Q: What does r2SCAN+rVV10 give for lithium- and niobium-codoped wurtzite GaN, with 16.7% and 16.7% of cation sites occupied, respectively (cell and ions relaxed to zero stress, single Ga32Li8Nb8N48 SQS cell) (remark: not checked against measurements; the gap is narrow, which makes responses unsure)?
A: The static dielectric constant perpendicular to c at fixed strain is 13.12 and the low-frequency dielectric constant for E ∥ c, clamped cell is 18.20.

Q: What does DFT-LDA give for wurtzite AlN with 33.3% In on the cation sublattice ((0001) layer biaxially strained by -3%, one Al32In16N48 quasirandom cell, no configurational averaging) (remark: not checked against measurements)?
A: The static dielectric constant perpendicular to c at fixed strain is 8.95 and the low-frequency dielectric constant for E ∥ c, clamped cell is 10.20.

Task: estimate the DFT-LDA result for zinc- and silicon-codoped wurtzite AlN, with 8.33% and 8.33% of cation sites occupied, respectively ((0001) layer biaxially strained by -2%, one Al40Zn4Si4N48 quasirandom cell, no configurational averaging) (remark: not checked against measurements).
Answer: static dielectric constant perpendicular to c at fixed strain 8.15 and low-frequency dielectric constant for E ∥ c, clamped cell 9.56

Task: estimate the HSE06 hybrid DFT result for wurtzite AlN with Lu on 25% of the cation sites (stress-free, one quasi-random Al36Lu12N48 cell).
Answer: static dielectric constant perpendicular to c at fixed strain 8.90 and low-frequency dielectric constant for E ∥ c, clamped cell 11.51

Q: What does DFT (PBEsol) give for wurtzite Al0.75Sc0.25N with Zn on 8.33% of the cation sites and O on 8.33% of the anion sites (stress-free, one quasi-random Al32Sc12Zn4N44O4 cell)?
A: The static dielectric constant perpendicular to c at fixed strain is 9.79 and the low-frequency dielectric constant for E ∥ c, clamped cell is 13.47.

Task: estimate the HSE06 hybrid DFT result for wurtzite ZnO with Mg on 50% of the cation sites, with the dopants filling whole columns along c (stress-free, Zn24Mg24O48 cell) (remark: not checked against measurements).
Answer: static dielectric constant perpendicular to c at fixed strain 6.57 and low-frequency dielectric constant for E ∥ c, clamped cell 7.57

Task: estimate the DFT (PBEsol) result for wurtzite AlN with B on 4.17% of the cation sites ((0001) film at +2% biaxial strain, one quasi-random Al46B2N48 cell) (remark: not checked against measurements).
Answer: static dielectric constant perpendicular to c at fixed strain 8.89 and low-frequency dielectric constant for E ∥ c, clamped cell 10.40

Task: estimate the HSE06 hybrid DFT result for wurtzite ZnO with 8.33% Mg on the cation sublattice (cell and ions relaxed to zero stress, single Zn44Mg4O48 SQS cell) (remark: not checked against measurements).
Answer: static dielectric constant perpendicular to c at fixed strain 7.83 and low-frequency dielectric constant for E ∥ c, clamped cell 8.78

Q: What does HSE06 hybrid DFT give for wurtzite Al0.75Sc0.25N with Ca on 8.33% of the cation sites and Ti on 8.33% of the cation sites (stress-free, one quasi-random Al28Sc12Ti4Ca4N48 cell)?
A: The static dielectric constant perpendicular to c at fixed strain is 9.96 and the low-frequency dielectric constant for E ∥ c, clamped cell is 14.02.

Q: What does r2SCAN+rVV10 give for wurtzite GaN with 16.7% La on the cation sublattice ((0001) layer biaxially strained by -2%, one Ga40La8N48 quasirandom cell, no configurational averaging) (remark: not checked against measurements)?
A: The static dielectric constant perpendicular to c at fixed strain is 12.35 and the low-frequency dielectric constant for E ∥ c, clamped cell is 14.15.

Task: estimate the r2SCAN meta-GGA result for zinc- and tin-codoped wurtzite GaN, with 12.5% and 12.5% of cation sites occupied, respectively (cell and ions relaxed to zero stress, single Ga36Zn6Sn6N48 SQS cell) (remark: not checked against measurements).
Answer: static dielectric constant perpendicular to c at fixed strain 10.70 and low-frequency dielectric constant for E ∥ c, clamped cell 12.06

Q: What does HSE06 hybrid DFT give for wurtzite GaN with 16.7% Yb on the cation sublattice (cell and ions relaxed to zero stress, single Ga40Yb8N48 SQS cell) (remark: not checked against measurements)?
A: The static dielectric constant perpendicular to c at fixed strain is 9.85 and the low-frequency dielectric constant for E ∥ c, clamped cell is 11.62.

Task: estimate the DFT-LDA result for wurtzite Al0.75Sc0.25N with 16.7% Ga on the cation sublattice ((0001) layer biaxially strained by +1%, one Al28Sc12Ga8N48 quasirandom cell, no configurational averaging) (remark: not checked against measurements).
Answer: static dielectric constant perpendicular to c at fixed strain 9.83 and low-frequency dielectric constant for E ∥ c, clamped cell 13.18

Task: estimate the DFT-LDA result for Ti,C-codoped wurtzite AlN with 2.08% of the cation sites occupied by Ti and 2.08% of the anion sites by C (cell and ions relaxed to zero stress, single Al47TiCN47 SQS cell).
Answer: static dielectric constant perpendicular to c at fixed strain 8.24 and low-frequency dielectric constant for E ∥ c, clamped cell 10.01

Task: estimate the r2SCAN+rVV10 result for zinc- and niobium-codoped wurtzite GaN, with 4.17% and 2.08% of cation sites occupied, respectively (cell and ions relaxed to zero stress, single Ga45Zn2NbN48 SQS cell) (remark: not checked against measurements).
Answer: static dielectric constant perpendicular to c at fixed strain 9.96 and low-frequency dielectric constant for E ∥ c, clamped cell 11.17

Task: estimate the r2SCAN+rVV10 result for Sc-doped wurtzite AlN with Sc on 50% of cation sites, confined to alternate (0001) planes (no applied stress or strain, modeled with an Al24Sc24N48 cell).
Answer: static dielectric constant perpendicular to c at fixed strain 10.53 and low-frequency dielectric constant for E ∥ c, clamped cell 12.13